ordered MgSe₀.₄S₀.₄Te₀.₂ (space group Cm) was studied in hybrid DFT (HSE06), where its excess enthalpy over a mechanical mixture of I4/m Mg₅Se₄Te and I4/m Mg₅S₄Te equals 5.078 meV atom⁻¹.